compound; space group; case; method; result; expt.
Ca2In2S5; -; sheet, two layers, turned 180°, S over S; HSE06+D3; calculated Eg 1.86 eV; -
cubic CoGaMnTi; No. 216; -; DFT (PBEsol); cell volume per atom 12.2 Å^3/atom; -
Ag2O3; Fdd2; -; MACE-MPA-0+D3(BJ) (machine-learned potential); formation energy per atom -0.09 eV atom⁻¹; formation enthalpy 33.9 kJ/mol, or 0.0703 eV/atom (298 K)
Rb2SrCaAsP; Pmm2; 1 + 1 superlattice; DFT (PBEsol); formation energy per atom -0.77 eV atom⁻¹; -
triclinic Cd3Hg3S4Se2; No. 1; m/n superlattice, m = 1, n = 1; hybrid DFT (HSE06); median optical excitation energy 5.045 eV; -
monoclinic HfInNZr; No. 10; m/n superlattice, m = 1, n = 1; vdW-DF2; calculated Eg 0.00 eV; -
hexagonal CFe3; No. 182; -; r2SCAN-L; "spectral reflectance at 589 nm 55.45 %; refractive index n (λ = 589 nm) 3.022; extinction coefficient at 589 nm 3.310; refractive index n (λ = 193 nm) 1.511; extinction coefficient at 193 nm 2.296"; -
trigonal SbSnTi4; No. 164; m/n superlattice, m = 2, n = 2; DFT (r2SCAN); cell volume per atom 18.2 Å^3/atom; -
hexagonal ordered AlAs0.5P0.5; No. 187; m/n superlattice, m = 1, n = 1; DFT (PBEsol); bulk elastic modulus 100 GPa; -
SnGeO4; P-421m; 2 + 2 superlattice; DFT (PBEsol); bulk elastic modulus 205 GPa; -
orthorhombic ordered Cd0.5Hg0.5P2; No. 22; -; PET-OMAD-S (machine-learned potential); cell volume per atom 21.8 Å^3/atom; -
monoclinic As2BiHg2Sb; No. 7; m/n superlattice, m = 2, n = 2; DFT (PBEsol); formation energy per atom 0.07 eV atom⁻¹; -